DFT results

According to ωB97M-V//ωB97X-D3(BJ), the gas-phase dissociative electron attachment e⁻ + Pd(hfac) → Pd⁻ + hfac (hfac: hexafluoroacetylacetonato) (remark: not checked against measurements) has a thermochemical threshold at 0 K of 2.59 eV.

At the ωB97M-V//ωB97X-D3(BJ) level, the CH3⁺ + CH2 + 2e⁻ channel in electron ionization of gas-phase C2H5 (parent molecule: ethyl radical) (remark: not checked against measurements) shows a thermochemical threshold at 0 K of 14.01 eV.

At the PBE0-D3(BJ)//ωB97X-D3(BJ) level, the gas-phase dissociative ionization e⁻ + GaMe(NH3) → GaMe + NH3⁺ + 2 e⁻ (remark: not checked against measurements) shows a thermochemical threshold at 0 K of 10.35 eV.

At the CCSD(T)//ωB97X-D3(BJ) level, the gas-phase dissociative electron attachment e⁻ + MeNHNH2 → NH2NHCH2⁻ (as loosely held pieces) + H (parent molecule: methylhydrazine) (remark: not checked against measurements) shows a thermochemical threshold at 0 K of 2.41 eV.

At the PBE0-D3(BJ)//ωB97X-D3(BJ) level, the gas-phase dissociative ionization e⁻ + MoCp2Cl → MoCpCl⁺ + Cp + 2 e⁻ (remark: not checked against measurements) shows a thermochemical threshold at 0 K of 9.99 eV.

At the PBE0-D3(BJ)//ωB97X-D3(BJ) level, the gas-phase dissociative electron attachment e⁻ + SiFBr2I → SiFBr2 + I⁻ (remark: not checked against measurements) shows a thermochemical threshold at 0 K of 0.10 eV.

According to B2GP-PLYP-D3(BJ)//ωB97X-D3(BJ), the gas-phase ion-pair formation e⁻ + PdH(acac) → Pd(acac)⁺ + H⁻ + e⁻ (acac: acetylacetonato) (remark: not checked against measurements) has a thermochemical threshold at 0 K of 9.23 eV.

At the B2GP-PLYP-D3(BJ)//ωB97X-D3(BJ) level, WOBr⁺ formation from gas-phase WO2Br (e⁻ + WO2Br → WOBr⁺ + O + 2e⁻) (remark: not checked against measurements) shows a thermochemical threshold at 0 K of 15.57 eV.

According to CCSD(T)//ωB97X-D3(BJ), the gas-phase dissociative ionization e⁻ + AsH2(SiH3) → AsH(SiH3)⁺ (rearranged) + H + 2 e⁻ (remark: not checked against measurements) has a thermochemical threshold at 0 K of 11.19 eV.

According to ωB97M-V//ωB97X-D3(BJ), the gas-phase dissociative electron attachment e⁻ + Ti(NCO)(OMe)3 → Ti(NCO)(OMe)2 + OCH3⁻ (remark: not checked against measurements) has a thermochemical threshold at 0 K of 2.39 eV.

According to ωB97M-V//ωB97X-D3(BJ), the gas-phase dissociative electron attachment e⁻ + SnMe2Br2 → SnMeBr2 + CH3⁻ (remark: not checked against measurements) has a thermochemical threshold at 0 K of 2.81 eV.

At the r2SCAN-D4//ωB97X-D3(BJ) level, the gas-phase dissociative electron attachment e⁻ + C3F6 → CF3CCF2⁻ + F (parent molecule: hexafluoropropene) (remark: not checked against measurements) shows a thermochemical threshold at 0 K of 2.15 eV.

At the CCSD(T)//ωB97X-D3(BJ) level, the gas-phase reaction e + CuHCl → CuCl + H⁺ + 2e (remark: not checked against measurements) shows a thermochemical threshold at 0 K of 14.98 eV.

At the ωB97M-V//ωB97X-D3(BJ) level, the OH⁺ + TiCl(OH) + 2e⁻ fragmentation channel of gas-phase TiCl(OH)2 under electron impact (remark: not checked against measurements) shows a thermochemical threshold at 0 K of 17.96 eV.

At the PBE0-D3(BJ)//ωB97X-D3(BJ) level, the gas-phase ion-pair formation e⁻ + AlH2(vinyl) → AlH2⁺ + C2H3⁻ + e⁻ (remark: not checked against measurements) shows a thermochemical threshold at 0 K of 10.41 eV.

According to ωB97M-V//ωB97X-D3(BJ), MgBr⁺ formation from gas-phase MgClBr (e⁻ + MgClBr → MgBr⁺ + Cl + 2e⁻) (remark: not checked against measurements) has a thermochemical threshold at 0 K of 12.31 eV.

At the r2SCAN-D4//ωB97X-D3(BJ) level, the gas-phase dissociative ionization e⁻ + In(Me-amd) → In + Me-amd⁺ (rearranged) + 2 e⁻ (Me-amd: N,N'-dimethylacetamidinato) (remark: not checked against measurements) shows a thermochemical threshold at 0 K of 11.38 eV.

At the ωB97M-V//ωB97X-D3(BJ) level, the gas-phase dissociative ionization e⁻ + Ti(iPr)(OMe)3 → Ti(OMe)3 + iPr⁺ + 2 e⁻ (remark: not checked against measurements) shows a thermochemical threshold at 0 K of 9.25 eV.

According to ωB97M-V//ωB97X-D3(BJ), the gas-phase ion-pair formation e⁻ + TeO2(OH)2 → TeO2(OH)⁺ (rearranged) + OH⁻ + e⁻ (remark: not checked against measurements) has a thermochemical threshold at 0 K of 10.26 eV.

At the CCSD(T)//ωB97X-D3(BJ) level, the I-loss channel forming BH⁻ in DEA to gaseous BHI (remark: not checked against measurements) shows a thermochemical threshold at 0 K of 2.56 eV.

At the CCSD(T)//ωB97X-D3(BJ) level, the gas-phase dissociative ionization e⁻ + BH(NEtMe) → BH⁺ + NEtMe + 2 e⁻ (remark: not checked against measurements) shows a thermochemical threshold at 0 K of 14.30 eV.

According to ωB97M-V//ωB97X-D3(BJ), the H2O⁺ + AlH3 + 2e⁻ fragmentation channel of gas-phase AlH3(OH2) under electron impact (remark: not checked against measurements) has a thermochemical threshold at 0 K of 13.23 eV.

According to r2SCAN-D4//ωB97X-D3(BJ), the gas-phase ion-pair formation e⁻ + Rh(EtCp)(CO)2 → Rh(CO)2⁺ + EtCp⁻ + e⁻ (remark: not checked against measurements; a ground state's spin is unsure) has a thermochemical threshold at 0 K of 10.14 eV.

At the PBE0-D3(BJ)//ωB97X-D3(BJ) level, gas-phase dissociative attachment (e + Hf(OH)2 → OH + Hf(OH)⁻) (remark: not checked against measurements) shows a thermochemical threshold at 0 K of 5.37 eV.